formula  symmetry  method  result
K2NiAs2  Cmcm  r2SCAN+rVV10  root-mean-square displacement of K along one axis at 298 K 0.153 Å; root-mean-square displacement of Ni along one axis at 298 K 0.128 Å; root-mean-square displacement of As along one axis at 298 K 0.127 Å
Na₃AgS₂  No. 72  r²SCAN  root-mean-square displacement of Na along one axis at 298 K 0.142 Å; root-mean-square displacement of Ag along one axis at 298 K 0.174 Å; root-mean-square displacement of S along one axis at 298 K 0.121 Å
LaPtGe₂  No. 63  r²SCAN  root-mean-square displacement of La along one axis at 298 K 0.081 Å; root-mean-square displacement of Pt along one axis at 298 K 0.078 Å; root-mean-square displacement of Ge along one axis at 298 K 0.090 Å
CuAlO(AsO₄)  No. 14  r²SCAN  root-mean-square displacement of Cu along one axis at 298 K 0.086 Å; root-mean-square displacement of Al along one axis at 298 K 0.075 Å; root-mean-square displacement of As along one axis at 298 K 0.074 Å; root-mean-square displacement of O along one axis at 298 K 0.096 Å
Hg₃Te₂Cl₂  No. 199  r2SCAN+rVV10  root-mean-square displacement of Hg along one axis at 298 K 0.238 Å; root-mean-square displacement of Te along one axis at 298 K 0.157 Å; root-mean-square displacement of Cl along one axis at 298 K 0.177 Å
ThCu₂  No. 191  r²SCAN  root-mean-square displacement of Th along one axis at 298 K 0.091 Å; root-mean-square displacement of Cu along one axis at 298 K 0.103 Å
BaZn₂Al₂  No. 139  r²SCAN  root-mean-square displacement of Ba along one axis at 298 K 0.092 Å; root-mean-square displacement of Zn along one axis at 298 K 0.110 Å; root-mean-square displacement of Al along one axis at 298 K 0.108 Å
Zr₂O(AsO₄)₂  No. 12  r²SCAN  root-mean-square displacement of Zr along one axis at 298 K 0.069 Å; root-mean-square displacement of As along one axis at 298 K 0.071 Å; root-mean-square displacement of O along one axis at 298 K 0.106 Å
Ho₂HfS₅  No. 62  r²SCAN  root-mean-square displacement of Ho along one axis at 298 K 0.079 Å; root-mean-square displacement of Hf along one axis at 298 K 0.071 Å; root-mean-square displacement of S along one axis at 298 K 0.079 Å
antiperovskite Sc₃SnC  -  r²SCAN  root-mean-square displacement of Sc along one axis at 298 K 0.072 Å; root-mean-square displacement of Sn along one axis at 298 K 0.073 Å; root-mean-square displacement of C along one axis at 298 K 0.067 Å
BaCl₂·2H₂O  No. 14  r²SCAN  root-mean-square displacement of Ba along one axis at 298 K 0.129 Å; root-mean-square displacement of O along one axis at 298 K 0.147 Å; root-mean-square displacement of H along one axis at 298 K 0.207 Å; root-mean-square displacement of Cl along one axis at 298 K 0.144 Å
La3Cu4P4O2  I4/mmm  r²SCAN  root-mean-square displacement of La along one axis at 298 K 0.074 Å; root-mean-square displacement of Cu along one axis at 298 K 0.115 Å; root-mean-square displacement of P along one axis at 298 K 0.085 Å; root-mean-square displacement of O along one axis at 298 K 0.081 Å
CoAl₂Si₂  No. 12  r²SCAN  root-mean-square displacement of Co along one axis at 298 K 0.066 Å; root-mean-square displacement of Al along one axis at 298 K 0.084 Å; root-mean-square displacement of Si along one axis at 298 K 0.075 Å
orthorhombic BaCu₂S₂  -  r²SCAN  root-mean-square displacement of Ba along one axis at 298 K 0.093 Å; root-mean-square displacement of Cu along one axis at 298 K 0.126 Å; root-mean-square displacement of S along one axis at 298 K 0.089 Å
LiScS₂  No. 166  r²SCAN  root-mean-square displacement of Li along one axis at 298 K 0.164 Å; root-mean-square displacement of Sc along one axis at 298 K 0.085 Å; root-mean-square displacement of S along one axis at 298 K 0.084 Å
CsSnS₃  No. 2  r2SCAN+rVV10  root-mean-square displacement of Cs along one axis at 298 K 0.180 Å; root-mean-square displacement of Sn along one axis at 298 K 0.138 Å; root-mean-square displacement of S along one axis at 298 K 0.157 Å
europium stannate pyrochlore  -  r²SCAN  root-mean-square displacement of Eu along one axis at 298 K 0.066 Å; root-mean-square displacement of Sn along one axis at 298 K 0.053 Å; root-mean-square displacement of O along one axis at 298 K 0.075 Å
CaGd₂O₄  No. 227  r²SCAN  root-mean-square displacement of Ca along one axis at 298 K 0.081 Å; root-mean-square displacement of Gd along one axis at 298 K 0.073 Å; root-mean-square displacement of O along one axis at 298 K 0.083 Å
CdRhF₆  No. 148  r²SCAN  root-mean-square displacement of Cd along one axis at 298 K 0.131 Å; root-mean-square displacement of Rh along one axis at 298 K 0.107 Å; root-mean-square displacement of F along one axis at 298 K 0.152 Å
wurtzite-stannite Cu₂CdSiSe₄  -  r²SCAN  root-mean-square displacement of Cu along one axis at 298 K 0.135 Å; root-mean-square displacement of Cd along one axis at 298 K 0.131 Å; root-mean-square displacement of Si along one axis at 298 K 0.093 Å; root-mean-square displacement of Se along one axis at 298 K 0.103 Å
K6MnTe4  P63mc  r2SCAN+rVV10  root-mean-square displacement of K along one axis at 298 K 0.178 Å; root-mean-square displacement of Mn along one axis at 298 K 0.138 Å; root-mean-square displacement of Te along one axis at 298 K 0.149 Å
Ba₂FeScO₅  No. 11  r2SCAN+U  root-mean-square displacement of Ba along one axis at 298 K 0.086 Å; root-mean-square displacement of Fe along one axis at 298 K 0.067 Å; root-mean-square displacement of Sc along one axis at 298 K 0.071 Å; root-mean-square displacement of O along one axis at 298 K 0.100 Å
Sr₂AlVO₅  No. 46  r2SCAN+U  root-mean-square displacement of Sr along one axis at 298 K 0.077 Å; root-mean-square displacement of Al along one axis at 298 K 0.064 Å; root-mean-square displacement of V along one axis at 298 K 0.062 Å; root-mean-square displacement of O along one axis at 298 K 0.083 Å
Sr₂CoN₂  No. 139  r²SCAN  root-mean-square displacement of Sr along one axis at 298 K 0.082 Å; root-mean-square displacement of Co along one axis at 298 K 0.086 Å; root-mean-square displacement of N along one axis at 298 K 0.092 Å
BaGa4Sb2O12  I4/m  r²SCAN  root-mean-square displacement of Ba along one axis at 298 K 0.106 Å; root-mean-square displacement of Ga along one axis at 298 K 0.064 Å; root-mean-square displacement of Sb along one axis at 298 K 0.056 Å; root-mean-square displacement of O along one axis at 298 K 0.075 Å
Mn3Cr4CmO12  Im-3  r2SCAN+U  root-mean-square displacement of Mn along one axis at 298 K 0.069 Å; root-mean-square displacement of Cr along one axis at 298 K 0.052 Å; one-dimensional rms displacement of Cm at 298 K 0.070 Å; root-mean-square displacement of O along one axis at 298 K 0.073 Å
KCeS₂  No. 166  r2SCAN+rVV10  root-mean-square displacement of K along one axis at 298 K 0.122 Å; root-mean-square displacement of Ce along one axis at 298 K 0.086 Å; root-mean-square displacement of S along one axis at 298 K 0.096 Å
SrGaH₅  No. 62  r²SCAN  root-mean-square displacement of Sr along one axis at 298 K 0.118 Å; root-mean-square displacement of Ga along one axis at 298 K 0.122 Å; root-mean-square displacement of H along one axis at 298 K 0.199 Å
bulk Janus 2H-molybdenum sulfide selenide  -  r2SCAN+rVV10  root-mean-square displacement of Mo along one axis at 298 K 0.066 Å; root-mean-square displacement of Se along one axis at 298 K 0.075 Å; root-mean-square displacement of S along one axis at 298 K 0.076 Å
alpha-Zn3(PO4)2  C2/c  r²SCAN  root-mean-square displacement of Zn along one axis at 298 K 0.106 Å; root-mean-square displacement of P along one axis at 298 K 0.090 Å; root-mean-square displacement of O along one axis at 298 K 0.115 Å
CsBeCl3  C2/m  r2SCAN+rVV10  root-mean-square displacement of Cs along one axis at 298 K 0.168 Å; root-mean-square displacement of Be along one axis at 298 K 0.151 Å; root-mean-square displacement of Cl along one axis at 298 K 0.168 Å
YCo₄B₄  No. 137  r²SCAN  root-mean-square displacement of Y along one axis at 298 K 0.059 Å; root-mean-square displacement of Co along one axis at 298 K 0.061 Å; root-mean-square displacement of B along one axis at 298 K 0.076 Å